First-principles data

baddeleyite-type hafnium(IV) oxide, Ba$_{Hf}$–Nb$_{Hf}$ center, charge 0, spin 1/2, about C1 symmetry, nucleus: Ba with 8 O at 2.41 to 3.27 Å, part of the defect, 4.42 Å from the atom with the most spin by r²SCAN on HSE06 geometries (remark: this charge is never the stable one) => quadrupole coupling constant eQV_zz/h of ¹³⁷Ba -117 MHz, atomic spin population (Voronoi partitioning) 0.024 electrons